First-principles data

monoclinic Pb3Ti2SnO9 (space group Pm, #6) by DFT (LDA) -> theoretical Eg^dir 2.173 eV
zinc-blende ZnTe by GW (G0W0@PBE) -> theoretical Eg^dir 2.298 eV; vs measured: band gap = 2.25 eV (cubic, 300 K)